DFT results

| Compound | Space group | System | Theory | Result |
|---|---|---|---|---|
| Si3C | - | (11-20)-cut slab, ≈8-Å-thick layer | PBE | DOS near E_F (about ±0.2 eV) 0.290 states/eV per atom |
| BiSb3Te6 | Pm | 2D form, 2L | PBE+D3(BJ) | nearest-neighbor distance averaged over all atoms 3.025 Å; vertical distance between the top and bottom atoms 17.53 Å; average layer spacing d_avg 10.08 Å |